Calculated properties

Task: estimate the DFT-r2SCAN result for beta-Li3PO4 [Pmn2_1] (gap: HSE06, wavelength: 589, thickness: 500).
Answer: calculated Kane energy of the transition across the least direct gap 0.00 eV